{"formula": "cubic NaAg3HfTe4", "sg": "#215", "xc": "SevenNet-l3i5 (machine-learned potential)", "longitudinal wave speed c_L in a polycrystal [km s⁻¹]": 2.560, "isotropic aggregate V_S [km s⁻¹]": 1.134, "Debye temperature from elastic wave velocities [K]": 118.5}
{"formula": "cubic PdBr2", "sg": "#205", "xc": "PET-OMat-S (machine-learned potential)", "longitudinal wave speed c_L in a polycrystal [km s⁻¹]": 3.272, "isotropic aggregate V_S [km s⁻¹]": 0.997, "Debye temperature from elastic wave velocities [K]": 118.4}
{"formula": "cubic Cr6AlP", "sg": "#200", "xc": "SevenNet-l3i5 (machine-learned potential)", "longitudinal wave speed c_L in a polycrystal [km s⁻¹]": 7.434, "isotropic aggregate V_S [km s⁻¹]": 3.246, "Debye temperature from elastic wave velocities [K]": 482.6}
{"formula": "cubic Rb2ScRuO6", "sg": "#225", "case": "at the lattice parameters of K2ScRuO6", "xc": "MACE-MPA-0 (machine-learned potential)", "longitudinal wave speed c_L in a polycrystal [km s⁻¹]": 6.886, "isotropic aggregate V_S [km s⁻¹]": 3.796, "Debye temperature from elastic wave velocities [K]": 534.1}
{"formula": "RuSn2", "sg": "Fm-3m", "xc": "PET-MAD-S 1.6 (machine-learned potential)", "longitudinal wave speed c_L in a polycrystal [km s⁻¹]": 3.868, "isotropic aggregate V_S [km s⁻¹]": 1.499, "Debye temperature from elastic wave velocities [K]": 183.2}
{"formula": "Sn2GeSi5", "sg": "P1", "xc": "DFT (PBEsol)", "longitudinal wave speed c_L in a polycrystal [km s⁻¹]": 5.740, "isotropic aggregate V_S [km s⁻¹]": 3.333, "Debye temperature from elastic wave velocities [K]": 383.6}
{"formula": "cubic RbKHgTe", "sg": "#216", "xc": "PET-MAD-S 1.6 (machine-learned potential)", "longitudinal wave speed c_L in a polycrystal [km s⁻¹]": 2.328, "isotropic aggregate V_S [km s⁻¹]": 1.315, "Debye temperature from elastic wave velocities [K]": 129.7}
{"formula": "Mn3Sn", "sg": "Pm-3m", "xc": "PET-OMat-S (machine-learned potential)", "remark": "not the ground state", "longitudinal wave speed c_L in a polycrystal [km s⁻¹]": 6.205, "isotropic aggregate V_S [km s⁻¹]": 3.493, "Debye temperature from elastic wave velocities [K]": 497.3}
{"formula": "FeRu2Ga", "sg": "Fm-3m", "case": "at 6 GPa", "xc": "SevenNet-0 (machine-learned potential)", "longitudinal wave speed c_L in a polycrystal [km s⁻¹]": 4.927, "isotropic aggregate V_S [km s⁻¹]": 1.271, "Debye temperature from elastic wave velocities [K]": 183.2}
{"formula": "infinite-layer nickelate GdNiO2", "xc": "DFT (PBEsol)", "longitudinal wave speed c_L in a polycrystal [km s⁻¹]": 5.658, "isotropic aggregate V_S [km s⁻¹]": 3.002, "Debye temperature from elastic wave velocities [K]": 442.5}
{"formula": "Cs2RbIrO6", "sg": "Fm-3m", "xc": "MACE-MPA-0 (machine-learned potential)", "longitudinal wave speed c_L in a polycrystal [km s⁻¹]": 2.667, "isotropic aggregate V_S [km s⁻¹]": 1.247, "Debye temperature from elastic wave velocities [K]": 152.5}
{"formula": "rock-salt BaO", "sg": "#225", "xc": "PET-OMat-S (machine-learned potential)", "longitudinal wave speed c_L in a polycrystal [km s⁻¹]": 4.513, "isotropic aggregate V_S [km s⁻¹]": 2.542, "Debye temperature from elastic wave velocities [K]": 300.1, "expt.": "longitudinal speed of sound = 4.523 km/s (rock salt, 298 K, adiabatic, Hill average of single-crystal constants, ultrasonic pulse), transverse speed of sound = 2.476 km/s (rock salt, 296 K, adiabatic, Hill average of single-crystal constants, ultrasonic pulse), Debye temperature = 290.9 K (rock salt, 298 K, from elastic constants, Hill average of single-crystal elastic constants, ultrasonic pulse)"}
{"formula": "Zr3Ge", "sg": "Pm-3n", "xc": "PET-OMat-S (machine-learned potential)", "longitudinal wave speed c_L in a polycrystal [km s⁻¹]": 4.503, "isotropic aggregate V_S [km s⁻¹]": 2.156, "Debye temperature from elastic wave velocities [K]": 263.0}
{"formula": "Fe4Pt3Ni", "sg": "Pmmm", "xc": "DFT (PBEsol)", "longitudinal wave speed c_L in a polycrystal [km s⁻¹]": 5.101, "isotropic aggregate V_S [km s⁻¹]": 2.733, "Debye temperature from elastic wave velocities [K]": 388.6}
{"formula": "cubic Sc2IrCu", "sg": "#225", "xc": "PET-OMAD-S (machine-learned potential)", "longitudinal wave speed c_L in a polycrystal [km s⁻¹]": 4.689, "isotropic aggregate V_S [km s⁻¹]": 2.340, "Debye temperature from elastic wave velocities [K]": 308.2}
{"formula": "Ni", "sg": "R-3m", "xc": "r2SCAN meta-GGA", "longitudinal wave speed c_L in a polycrystal [km s⁻¹]": 6.186, "isotropic aggregate V_S [km s⁻¹]": 3.357, "Debye temperature from elastic wave velocities [K]": 508.4, "expt.": "Ni (Fm-3m): longitudinal speed of sound = 5630 m/s, or 5.63 km/s (from measured elastic properties), transverse speed of sound = 2.989 km/s (polycrystal, ultrasonic), Debye temperature = 440 K (calorimetric, low-temperature limit)"}
{"formula": "cubic Hf3Al", "sg": "#223", "xc": "HISS", "longitudinal wave speed c_L in a polycrystal [km s⁻¹]": 4.151, "isotropic aggregate V_S [km s⁻¹]": 2.370, "Debye temperature from elastic wave velocities [K]": 284.7}
{"formula": "Zr8Co6PdPt", "sg": "P2/m", "xc": "r2SCAN meta-GGA", "longitudinal wave speed c_L in a polycrystal [km s⁻¹]": 4.996, "isotropic aggregate V_S [km s⁻¹]": 2.491, "Debye temperature from elastic wave velocities [K]": 322.7}
{"formula": "orthorhombic Ni6Cu2Zn", "sg": "#69", "xc": "r2SCAN meta-GGA", "longitudinal wave speed c_L in a polycrystal [km s⁻¹]": 5.685, "isotropic aggregate V_S [km s⁻¹]": 2.969, "Debye temperature from elastic wave velocities [K]": 445.4}
{"formula": "cubic Y4Ir7Pb6", "sg": "#229", "xc": "PET-OMAD-S (machine-learned potential)", "longitudinal wave speed c_L in a polycrystal [km s⁻¹]": 3.911, "isotropic aggregate V_S [km s⁻¹]": 2.119, "Debye temperature from elastic wave velocities [K]": 258.8}
{"formula": "orthorhombic Ti2Cu3Al", "sg": "#65", "xc": "DFT (PBEsol)", "longitudinal wave speed c_L in a polycrystal [km s⁻¹]": 5.693, "isotropic aggregate V_S [km s⁻¹]": 2.755, "Debye temperature from elastic wave velocities [K]": 386.1}
{"formula": "B1 YSe", "xc": "PET-OMat-S (machine-learned potential)", "longitudinal wave speed c_L in a polycrystal [km s⁻¹]": 4.095, "isotropic aggregate V_S [km s⁻¹]": 1.713, "Debye temperature from elastic wave velocities [K]": 200.0}
{"formula": "cubic ReAl", "sg": "#221", "case": "at the lattice parameters of MnAl", "xc": "CHGNet 0.3.0 (machine-learned potential)", "longitudinal wave speed c_L in a polycrystal [km s⁻¹]": 6.386, "isotropic aggregate V_S [km s⁻¹]": 2.577, "Debye temperature from elastic wave velocities [K]": 370.4}
{"formula": "cubic Cr3Pd", "sg": "#223", "xc": "PET-OMat-S (machine-learned potential)", "longitudinal wave speed c_L in a polycrystal [km s⁻¹]": 4.683, "isotropic aggregate V_S [km s⁻¹]": 2.522, "Debye temperature from elastic wave velocities [K]": 353.6}